{"compound": "CrP₂O₇", "space_group": "No. 4", "method": "r2SCAN+U and HSE06", "frequency of the strongest IR mode [cm^-1]": 980, "intensity of the strongest infrared line [km/mol]": 3272, "sum of IR intensities [km/mol]": 15135, "ωLO,max [cm^-1]": 1267}
{"compound": "Pb3O(BO3)F", "space_group": "Pbcm", "method": "r2SCAN+rVV10 and r2SCAN", "frequency of the strongest IR mode [cm^-1]": 1219, "intensity of the strongest infrared line [km/mol]": 1686, "sum of IR intensities [km/mol]": 7204, "ωLO,max [cm^-1]": 1283}
{"compound": "MgCdGe₂P₄", "space_group": "No. 82", "method": "DFT-r2SCAN", "frequency of the strongest IR mode [cm^-1]": 375, "intensity of the strongest infrared line [km/mol]": 858, "sum of IR intensities [km/mol]": 2670, "ωLO,max [cm^-1]": 404}
{"compound": "Gd₂Te₄O₁₁", "space_group": "No. 15", "method": "r2SCAN and HSE06", "frequency of the strongest IR mode [cm^-1]": 560, "intensity of the strongest infrared line [km/mol]": 1965, "sum of IR intensities [km/mol]": 14830, "ωLO,max [cm^-1]": 817}
{"compound": "chalcopyrite CuAlS₂", "space_group": "No. 122", "method": "DFT-r2SCAN", "frequency of the strongest IR mode [cm^-1]": 438, "intensity of the strongest infrared line [km/mol]": 655, "sum of IR intensities [km/mol]": 1337, "ωLO,max [cm^-1]": 492}
{"compound": "Cu₂O₃", "space_group": "No. 43", "method": "DFT-r2SCAN", "frequency of the strongest IR mode [cm^-1]": 623, "intensity of the strongest infrared line [km/mol]": 423, "sum of IR intensities [km/mol]": 1142, "ωLO,max [cm^-1]": 657}
{"compound": "Ba2SrMoO6", "space_group": "I4/m", "method": "DFT-r2SCAN", "frequency of the strongest IR mode [cm^-1]": 530, "intensity of the strongest infrared line [km/mol]": 3547, "sum of IR intensities [km/mol]": 11571, "ωLO,max [cm^-1]": 702}
{"compound": "SbSe₂", "space_group": "No. 12", "method": "r2SCAN+rVV10 and r2SCAN", "frequency of the strongest IR mode [cm^-1]": 41, "intensity of the strongest infrared line [km/mol]": 696, "sum of IR intensities [km/mol]": 1082, "ωLO,max [cm^-1]": 236}
{"compound": "rock-salt SrSe", "experiment": "zone-centre LO phonon = 201 cm⁻¹", "method": "r2SCAN+rVV10 and r2SCAN", "frequency of the strongest IR mode [cm^-1]": 140, "intensity of the strongest infrared line [km/mol]": 387, "sum of IR intensities [km/mol]": 387, "ωLO,max [cm^-1]": 206}
{"compound": "MgGaVO₄", "space_group": "No. 91", "method": "r2SCAN+U and HSE06", "frequency of the strongest IR mode [cm^-1]": 446, "intensity of the strongest infrared line [km/mol]": 1482, "sum of IR intensities [km/mol]": 5022, "ωLO,max [cm^-1]": 771}
{"compound": "La2AgPtO6", "space_group": "C2/m", "method": "r2SCAN and HSE06", "frequency of the strongest IR mode [cm^-1]": 491, "intensity of the strongest infrared line [km/mol]": 1110, "sum of IR intensities [km/mol]": 6709, "ωLO,max [cm^-1]": 642}
{"compound": "CsOsO₃N", "space_group": "No. 62", "method": "DFT-r2SCAN", "frequency of the strongest IR mode [cm^-1]": 890, "intensity of the strongest infrared line [km/mol]": 440, "sum of IR intensities [km/mol]": 1338, "ωLO,max [cm^-1]": 1091}
{"compound": "SrCa₂(TeO₃)₃", "space_group": "No. 4", "method": "DFT-r2SCAN", "frequency of the strongest IR mode [cm^-1]": 686, "intensity of the strongest infrared line [km/mol]": 1366, "sum of IR intensities [km/mol]": 7663, "ωLO,max [cm^-1]": 802}
{"compound": "K₃CoF₆", "space_group": "No. 12", "method": "r2SCAN+U and HSE06", "frequency of the strongest IR mode [cm^-1]": 484, "intensity of the strongest infrared line [km/mol]": 432, "sum of IR intensities [km/mol]": 2017, "ωLO,max [cm^-1]": 556}
{"compound": "BaSn2O3", "space_group": "C2/c", "method": "DFT-r2SCAN", "frequency of the strongest IR mode [cm^-1]": 415, "intensity of the strongest infrared line [km/mol]": 1329, "sum of IR intensities [km/mol]": 4465, "ωLO,max [cm^-1]": 673}
{"compound": "half-Heusler LiMgBi", "space_group": "F-43m", "method": "r2SCAN+rVV10 and r2SCAN", "frequency of the strongest IR mode [cm^-1]": 204, "intensity of the strongest infrared line [km/mol]": 778, "sum of IR intensities [km/mol]": 929, "ωLO,max [cm^-1]": 279}
{"compound": "Ag₃AsS₄", "space_group": "No. 218", "method": "DFT-r2SCAN", "frequency of the strongest IR mode [cm^-1]": 385, "intensity of the strongest infrared line [km/mol]": 901, "sum of IR intensities [km/mol]": 1602, "ωLO,max [cm^-1]": 401}
{"compound": "Hf₇TiO₁₆", "space_group": "No. 2", "method": "DFT-r2SCAN", "frequency of the strongest IR mode [cm^-1]": 302, "intensity of the strongest infrared line [km/mol]": 3571, "sum of IR intensities [km/mol]": 26748, "ωLO,max [cm^-1]": 809}
{"compound": "Ag2CO3", "space_group": "P21/m", "method": "DFT-r2SCAN", "frequency of the strongest IR mode [cm^-1]": 1408, "intensity of the strongest infrared line [km/mol]": 1694, "sum of IR intensities [km/mol]": 3494, "ωLO,max [cm^-1]": 1497}
{"compound": "InAl₃Te₄", "space_group": "No. 186", "method": "r2SCAN+rVV10 and r2SCAN", "frequency of the strongest IR mode [cm^-1]": 255, "intensity of the strongest infrared line [km/mol]": 444, "sum of IR intensities [km/mol]": 1324, "ωLO,max [cm^-1]": 433}
{"compound": "YFeF₆", "space_group": "No. 225", "method": "r2SCAN+U and HSE06", "frequency of the strongest IR mode [cm^-1]": 477, "intensity of the strongest infrared line [km/mol]": 2482, "sum of IR intensities [km/mol]": 3315, "ωLO,max [cm^-1]": 631}
{"compound": "NdVO₃", "space_group": "No. 2", "method": "r2SCAN+U and HSE06", "frequency of the strongest IR mode [cm^-1]": 405, "intensity of the strongest infrared line [km/mol]": 682, "sum of IR intensities [km/mol]": 5118, "ωLO,max [cm^-1]": 706}
{"compound": "C₄H₁₀CaN₂O₅", "space_group": "No. 2", "method": "r2SCAN+rVV10 and r2SCAN", "frequency of the strongest IR mode [cm^-1]": 3189, "intensity of the strongest infrared line [km/mol]": 1786, "sum of IR intensities [km/mol]": 10317, "ωLO,max [cm^-1]": 3559}
{"compound": "Li₂PdF₆", "space_group": "No. 136", "method": "DFT-r2SCAN", "frequency of the strongest IR mode [cm^-1]": 564, "intensity of the strongest infrared line [km/mol]": 610, "sum of IR intensities [km/mol]": 2600, "ωLO,max [cm^-1]": 654}
{"compound": "ZnMnSi₂O₆", "space_group": "No. 15", "method": "r2SCAN+U and HSE06", "frequency of the strongest IR mode [cm^-1]": 895, "intensity of the strongest infrared line [km/mol]": 1409, "sum of IR intensities [km/mol]": 7037, "ωLO,max [cm^-1]": 1118}
{"compound": "TlIn₅S₆", "space_group": "No. 11", "method": "r2SCAN+rVV10 and r2SCAN", "frequency of the strongest IR mode [cm^-1]": 250, "intensity of the strongest infrared line [km/mol]": 605, "sum of IR intensities [km/mol]": 5275, "ωLO,max [cm^-1]": 331}
{"compound": "CuCr₃O₈", "space_group": "No. 12", "method": "r2SCAN+U and PBEsol+U", "frequency of the strongest IR mode [cm^-1]": 746, "intensity of the strongest infrared line [km/mol]": 4677, "sum of IR intensities [km/mol]": 14790, "ωLO,max [cm^-1]": 960}
{"compound": "layered LiRhO2", "space_group": "R-3m", "method": "DFT-r2SCAN", "frequency of the strongest IR mode [cm^-1]": 486, "intensity of the strongest infrared line [km/mol]": 1558, "sum of IR intensities [km/mol]": 2726, "ωLO,max [cm^-1]": 627}
{"compound": "AgZr2(PO4)3", "space_group": "R-3c", "method": "DFT-r2SCAN", "frequency of the strongest IR mode [cm^-1]": 1000, "intensity of the strongest infrared line [km/mol]": 9702, "sum of IR intensities [km/mol]": 21487, "ωLO,max [cm^-1]": 1240}
{"compound": "C4H6CuN8", "space_group": "P21/c", "method": "r2SCAN+rVV10 and HSE06", "frequency of the strongest IR mode [cm^-1]": 2221, "intensity of the strongest infrared line [km/mol]": 5334, "sum of IR intensities [km/mol]": 11839, "ωLO,max [cm^-1]": 3483}
{"compound": "Y₃Au₃Sb₄", "space_group": "No. 220", "method": "DFT-r2SCAN", "frequency of the strongest IR mode [cm^-1]": 135, "intensity of the strongest infrared line [km/mol]": 914, "sum of IR intensities [km/mol]": 1541, "ωLO,max [cm^-1]": 169}
{"compound": "(H3O)CdCl3", "space_group": "Pnma", "method": "r2SCAN+rVV10 and r2SCAN", "frequency of the strongest IR mode [cm^-1]": 2719, "intensity of the strongest infrared line [km/mol]": 3464, "sum of IR intensities [km/mol]": 10526, "ωLO,max [cm^-1]": 3222}